First-principles data

When a Zn-on-Ge substitution in rutile germanium dioxide (charge +1, spin 3/2, about C2h symmetry, nucleus: O with 2 Ge at 1.93 to 1.95 Å and 1 Zn at 2.06 Å, with the most spin, mean of 2 alike) is calculated with HSE, the net p spin on the atom (in its PAW sphere) is 0.669 electrons. We ran ωB97X-D3(BJ) on the homogeneous gas-phase protolytic reaction between TiBr₄ and CH₃SH producing Ti(CH₃S)Br₃ and HBr and found that its activation entropy at 298 K and 1 bar (from separated reactants, singlet path) is -149.8 J/(mol K) and its zero-point contribution to the activation enthalpy (from separated reactants, singlet path) is -6.1 kJ/mol. We ran LAK on r2SCAN geometries on an O atom (bonded to 1 In and 3 Zn; 2.84 Å from the defect) at interstitial H (charge +1; as a hydroxyl; nearest metals Zn at 2.4 Å, In at 2.6 Å, In at 2.7 Å, In at 2.7 Å and Zn at 3.0 Å) in amorphous In-Zn-O with In:Zn = 2:1 (remark: such values missed their lab check; a learned potential made the glass; includes a lasting rearrangement of the glass) and found that its quadrupole coupling C_Q of ¹⁷O is 4.50 MHz. We ran HSE on a C atom (bonded to 4 Si at 1.85 to 1.91 Å; 3.1 Å from the defect's centre; 6.8 Å into the 4H-SiC from the other interface) at Si on C's site (charge +1; spin moment 1 μB; 6.9 Å into the 4H-SiC from the interface) in a stack of SiO2 on 4H-SiC(11-20) (remark: one small model of the interface) and found that its intrinsic-atomic-orbital (IAO) charge of C (ground state) is -1.02 e. When a B-on-Si substitution complexed with a C-on-N substitution in beta-silicon nitride (N site with 3 Si ligands, mean bond length 1.74 Å, net spin moment 1 μB when the charge is -1 and 0 μB when it is -2, metastable geometry at charge -1) is calculated with HISS (remark: the pair isn't bound at some charges; this method missed its lab check), the transition level above valence band (-1/-2) is 3.72 eV and the transition level below conduction band (-1/-2) is 2.90 eV. We ran ωB97M-V/SMD//B3LYP-D4 on Ti–O bond cleavage in the titanium silicate cluster model Ti(OH)₃–OSi(OH)₃ by aqueous H₂O₂ with the reagent's O–O bond left intact (3 additional explicit water molecules, 1 M etchant, pathway in which the metal first binds the incoming group) (remark: this method missed its lab check; the metal has fewer neighbors than in many solids, so may react far more easily than its film; the metal may hold too few waters; ωB97M-V's barriers on metals are below measured ones; forms with a further bridge, which can be much lower, were left out) and found that its gas-phase electronic part of the Gibbs energy barrier at 25 °C is 63.2 kJ/mol, its continuum solvation part of the Gibbs energy barrier at 25 °C is -7.0 kJ/mol, its zero-point part of the Gibbs energy barrier at 25 °C is -13.9 kJ/mol, its thermal enthalpy part of the Gibbs energy barrier at 25 °C is -0.5 kJ/mol and its entropic (-TΔS) part of the Gibbs energy barrier at 25 °C is -0.2 kJ/mol. We ran r2SCAN+rVV10 on a shorted capacitor of tetragonal (P4mm) BaTiO3 (001) between VN(001) electrodes (16 cation planes thick, ending in TiO2 below and BaO above, rock-salt VN strained to fit the film, abrupt single-domain model, polarized away from the top interface, planes counted from the interface that the polarization points away from) (remark: not checked against measurements) and found that its out-of-plane polar cation-anion offset in cation plane 1 is 0.57 Å, its out-of-plane polar cation-anion offset in cation plane 2 is 0.26 Å, its out-of-plane polar cation-anion offset in cation plane 3 is 0.21 Å, its out-of-plane polar cation-anion offset in cation plane 4 is 0.20 Å, its out-of-plane polar cation-anion offset in cation plane 5 is 0.16 Å and its out-of-plane polar cation-anion offset in cation plane 6 is 0.17 Å. When C diffusion along the Σ17 (410)[001] symmetric tilt grain boundary in fcc Cu is calculated with GGA-PBEsol (remark: the same calculation in r2SCAN missed its lab check), the migration barrier of the interstitial C (along [001]) is 0.71 eV and the migration barrier of the interstitial C (along [1-40]) is 1.49 eV.